{"compound": "Ba2SSe3Ti", "space_group": "Immm", "method": "r2SCAN+rVV10", "remark": "has imaginary modes; may be too low, without LO-TO splitting", "highest lattice vibrational frequency [1/cm]": 386}
{"compound": "AgCrF2O2", "space_group": "P2_1/m", "method": "r2SCAN+U", "highest lattice vibrational frequency [1/cm]": 845, "first moment of the normalized phonon density of states [1/cm]": 304, "Debye characteristic temperature from the first moment of the phonon spectrum [K]": 584, "max. phononic bandgap width [1/cm]": 63, "zero-point energy (ZPE) [meV atom⁻¹]": 56.6, "specific heat at constant volume at 298 K [J g⁻¹ K⁻¹]": 0.529}
{"compound": "InAsSe3", "space_group": "C2/m", "method": "r2SCAN+rVV10", "highest lattice vibrational frequency [1/cm]": 285, "highest longitudinal-optic mode frequency at the Brillouin zone centre [1/cm]": 285}
{"compound": "Cl8NSc5", "space_group": "C2/m", "method": "DFT (r2SCAN)", "remark": "has imaginary modes; may be too low, without LO-TO splitting", "highest lattice vibrational frequency [1/cm]": 511}
{"compound": "Ag2CaTe2", "space_group": "P-3m1", "method": "r2SCAN+rVV10", "highest lattice vibrational frequency [1/cm]": 211, "highest longitudinal-optic mode frequency at the Brillouin zone centre [1/cm]": 211, "first moment of the normalized phonon density of states [1/cm]": 97, "Debye characteristic temperature from the first moment of the phonon spectrum [K]": 187, "max. phononic bandgap width [1/cm]": 12, "zero-point energy (ZPE) [meV atom⁻¹]": 18.1}
{"compound": "B20 OsSi", "method": "DFT (r2SCAN)", "highest lattice vibrational frequency [1/cm]": 518, "highest longitudinal-optic mode frequency at the Brillouin zone centre [1/cm]": 506, "first moment of the normalized phonon density of states [1/cm]": 259, "Debye characteristic temperature from the first moment of the phonon spectrum [K]": 497, "max. phononic bandgap width [1/cm]": 77, "zero-point energy (ZPE) [meV atom⁻¹]": 48.2}
{"compound": "CaNi7O12", "space_group": "Im-3", "method": "r2SCAN+U", "remark": "has imaginary modes; may be too low, without LO-TO splitting", "highest lattice vibrational frequency [1/cm]": 660}
{"compound": "O'-form O5P2", "expt.": "O5P2 (amorphous): Debye temperature = 307 K (from elastic constants)", "method": "r2SCAN+rVV10", "highest lattice vibrational frequency [1/cm]": 1415, "highest longitudinal-optic mode frequency at the Brillouin zone centre [1/cm]": 1415, "first moment of the normalized phonon density of states [1/cm]": 576, "Debye characteristic temperature from the first moment of the phonon spectrum [K]": 1106, "max. phononic bandgap width [1/cm]": 147, "zero-point energy (ZPE) [meV atom⁻¹]": 107.2}
{"compound": "Co2Ge2Sr", "space_group": "I4/mmm", "method": "DFT (r2SCAN)", "highest lattice vibrational frequency [1/cm]": 272, "first moment of the normalized phonon density of states [1/cm]": 171, "Debye characteristic temperature from the first moment of the phonon spectrum [K]": 327, "max. phononic bandgap width [1/cm]": 0, "zero-point energy (ZPE) [meV atom⁻¹]": 31.7, "specific heat at constant volume at 298 K [J g⁻¹ K⁻¹]": 0.334}
{"compound": "Ac2NiO4", "space_group": "I4/mmm", "method": "r2SCAN+U", "highest lattice vibrational frequency [1/cm]": 683, "highest longitudinal-optic mode frequency at the Brillouin zone centre [1/cm]": 649, "first moment of the normalized phonon density of states [1/cm]": 256, "Debye characteristic temperature from the first moment of the phonon spectrum [K]": 490, "max. phononic bandgap width [1/cm]": 0, "zero-point energy (ZPE) [meV atom⁻¹]": 47.5}
{"compound": "BaSe2S", "space_group": "P-421m", "method": "r2SCAN+rVV10", "highest lattice vibrational frequency [1/cm]": 366, "highest longitudinal-optic mode frequency at the Brillouin zone centre [1/cm]": 365, "first moment of the normalized phonon density of states [1/cm]": 141, "Debye characteristic temperature from the first moment of the phonon spectrum [K]": 270, "max. phononic bandgap width [1/cm]": 177, "zero-point energy (ZPE) [meV atom⁻¹]": 26.2}
{"compound": "Cu2HfS5Sr2", "space_group": "C2/m", "method": "DFT (r2SCAN)", "highest lattice vibrational frequency [1/cm]": 343, "highest longitudinal-optic mode frequency at the Brillouin zone centre [1/cm]": 341, "first moment of the normalized phonon density of states [1/cm]": 177, "Debye characteristic temperature from the first moment of the phonon spectrum [K]": 340, "max. phononic bandgap width [1/cm]": 0, "zero-point energy (ZPE) [meV atom⁻¹]": 33.0}
{"compound": "CeLi2N2", "space_group": "P-3m1", "method": "DFT (r2SCAN)", "highest lattice vibrational frequency [1/cm]": 647, "highest longitudinal-optic mode frequency at the Brillouin zone centre [1/cm]": 638, "first moment of the normalized phonon density of states [1/cm]": 336, "Debye characteristic temperature from the first moment of the phonon spectrum [K]": 644, "max. phononic bandgap width [1/cm]": 0, "zero-point energy (ZPE) [meV atom⁻¹]": 62.4}
{"compound": "F2MnNiO2", "space_group": "P2/c", "method": "r2SCAN+U", "highest lattice vibrational frequency [1/cm]": 732, "highest longitudinal-optic mode frequency at the Brillouin zone centre [1/cm]": 730, "first moment of the normalized phonon density of states [1/cm]": 369, "Debye characteristic temperature from the first moment of the phonon spectrum [K]": 708, "max. phononic bandgap width [1/cm]": 47, "zero-point energy (ZPE) [meV atom⁻¹]": 68.7}
{"compound": "NbO2", "space_group": "P2_1/c", "method": "DFT (r2SCAN)", "remark": "may be too low, without LO-TO splitting", "highest lattice vibrational frequency [1/cm]": 667}
{"compound": "Rb2SnI6", "space_group": "Fm-3m", "method": "r2SCAN+rVV10", "remark": "has imaginary modes; may be too low, without LO-TO splitting", "highest lattice vibrational frequency [1/cm]": 183}
{"compound": "Ba2O7Ta2", "space_group": "Cmcm", "method": "DFT (r2SCAN)", "highest lattice vibrational frequency [1/cm]": 873, "highest longitudinal-optic mode frequency at the Brillouin zone centre [1/cm]": 869, "first moment of the normalized phonon density of states [1/cm]": 319, "Debye characteristic temperature from the first moment of the phonon spectrum [K]": 612, "max. phononic bandgap width [1/cm]": 33, "zero-point energy (ZPE) [meV atom⁻¹]": 59.3}
{"compound": "RbAuCl4", "space_group": "C2/c", "method": "r2SCAN+rVV10", "highest lattice vibrational frequency [1/cm]": 364, "highest longitudinal-optic mode frequency at the Brillouin zone centre [1/cm]": 360, "first moment of the normalized phonon density of states [1/cm]": 151, "Debye characteristic temperature from the first moment of the phonon spectrum [K]": 290, "max. phononic bandgap width [1/cm]": 125, "zero-point energy (ZPE) [meV atom⁻¹]": 28.1}
{"compound": "Fe2HNaO8P2", "space_group": "P-1", "method": "r2SCAN+U", "highest lattice vibrational frequency [1/cm]": 3045, "highest longitudinal-optic mode frequency at the Brillouin zone centre [1/cm]": 3045, "first moment of the normalized phonon density of states [1/cm]": 531, "Debye characteristic temperature from the first moment of the phonon spectrum [K]": 1019, "max. phononic bandgap width [1/cm]": 1589, "zero-point energy (ZPE) [meV atom⁻¹]": 98.8}
{"compound": "Pt2Sn3", "space_group": "P6_3/mmc", "method": "DFT (r2SCAN)", "highest lattice vibrational frequency [1/cm]": 187, "first moment of the normalized phonon density of states [1/cm]": 114, "Debye characteristic temperature from the first moment of the phonon spectrum [K]": 219, "max. phononic bandgap width [1/cm]": 0, "zero-point energy (ZPE) [meV atom⁻¹]": 21.2, "specific heat at constant volume at 298 K [J g⁻¹ K⁻¹]": 0.162}
{"compound": "θ-Al2O3", "expt.": "Al2O3 (phase not stated): Debye temperature = 923 K (approximate)", "method": "DFT (r2SCAN)", "highest lattice vibrational frequency [1/cm]": 960, "highest longitudinal-optic mode frequency at the Brillouin zone centre [1/cm]": 960, "first moment of the normalized phonon density of states [1/cm]": 499, "Debye characteristic temperature from the first moment of the phonon spectrum [K]": 958, "max. phononic bandgap width [1/cm]": 0, "zero-point energy (ZPE) [meV atom⁻¹]": 92.9}
{"compound": "CoCrLa2O6", "space_group": "P2_1/c", "method": "r2SCAN+U", "highest lattice vibrational frequency [1/cm]": 701, "first moment of the normalized phonon density of states [1/cm]": 337, "Debye characteristic temperature from the first moment of the phonon spectrum [K]": 646, "max. phononic bandgap width [1/cm]": 66, "zero-point energy (ZPE) [meV atom⁻¹]": 62.6, "specific heat at constant volume at 298 K [J g⁻¹ K⁻¹]": 0.405}
{"compound": "C10H16N2O8", "space_group": "P-1", "method": "r2SCAN+rVV10", "highest lattice vibrational frequency [1/cm]": 3311, "highest longitudinal-optic mode frequency at the Brillouin zone centre [1/cm]": 3311, "first moment of the normalized phonon density of states [1/cm]": 1151, "Debye characteristic temperature from the first moment of the phonon spectrum [K]": 2208, "max. phononic bandgap width [1/cm]": 779, "zero-point energy (ZPE) [meV atom⁻¹]": 214.0}
{"compound": "ErKO8S2", "space_group": "P2_1/c", "method": "DFT (r2SCAN)", "highest lattice vibrational frequency [1/cm]": 1268, "highest longitudinal-optic mode frequency at the Brillouin zone centre [1/cm]": 1268, "first moment of the normalized phonon density of states [1/cm]": 480, "Debye characteristic temperature from the first moment of the phonon spectrum [K]": 921, "max. phononic bandgap width [1/cm]": 323, "zero-point energy (ZPE) [meV atom⁻¹]": 89.3}
{"compound": "AcMn2O8Sr3", "space_group": "Amm2", "method": "r2SCAN+U", "remark": "may be too low, without LO-TO splitting", "highest lattice vibrational frequency [1/cm]": 571}
{"compound": "BiFO2Sr", "space_group": "P2_1/m", "method": "DFT (r2SCAN)", "highest lattice vibrational frequency [1/cm]": 648, "highest longitudinal-optic mode frequency at the Brillouin zone centre [1/cm]": 648, "first moment of the normalized phonon density of states [1/cm]": 245, "Debye characteristic temperature from the first moment of the phonon spectrum [K]": 470, "max. phononic bandgap width [1/cm]": 0, "zero-point energy (ZPE) [meV atom⁻¹]": 45.5}
{"compound": "SSe2Sr3", "space_group": "P-3m1", "method": "r2SCAN+rVV10", "highest lattice vibrational frequency [1/cm]": 265, "highest longitudinal-optic mode frequency at the Brillouin zone centre [1/cm]": 265, "first moment of the normalized phonon density of states [1/cm]": 134, "Debye characteristic temperature from the first moment of the phonon spectrum [K]": 257, "max. phononic bandgap width [1/cm]": 0, "zero-point energy (ZPE) [meV atom⁻¹]": 24.9}
{"compound": "Ag7F12Rh", "space_group": "R-3", "method": "DFT (r2SCAN)", "remark": "has imaginary modes; may be too low, without LO-TO splitting", "highest lattice vibrational frequency [1/cm]": 520}
{"compound": "BiSeCl", "space_group": "Pnma", "method": "r2SCAN+rVV10", "highest lattice vibrational frequency [1/cm]": 219, "highest longitudinal-optic mode frequency at the Brillouin zone centre [1/cm]": 219, "first moment of the normalized phonon density of states [1/cm]": 123, "Debye characteristic temperature from the first moment of the phonon spectrum [K]": 235, "max. phononic bandgap width [1/cm]": 0, "zero-point energy (ZPE) [meV atom⁻¹]": 22.8}
{"compound": "Mn4NiO8", "space_group": "C2/m", "method": "r2SCAN+U", "highest lattice vibrational frequency [1/cm]": 688, "highest longitudinal-optic mode frequency at the Brillouin zone centre [1/cm]": 677, "first moment of the normalized phonon density of states [1/cm]": 405, "Debye characteristic temperature from the first moment of the phonon spectrum [K]": 777, "max. phononic bandgap width [1/cm]": 0, "zero-point energy (ZPE) [meV atom⁻¹]": 75.3}
{"compound": "BaZnP2O7", "space_group": "P-1", "method": "DFT (r2SCAN)", "highest lattice vibrational frequency [1/cm]": 1259, "highest longitudinal-optic mode frequency at the Brillouin zone centre [1/cm]": 1259, "first moment of the normalized phonon density of states [1/cm]": 466, "Debye characteristic temperature from the first moment of the phonon spectrum [K]": 893, "max. phononic bandgap width [1/cm]": 134, "zero-point energy (ZPE) [meV atom⁻¹]": 86.6}
{"compound": "Bi3O7Sb", "space_group": "P-1", "method": "DFT (r2SCAN)", "highest lattice vibrational frequency [1/cm]": 743}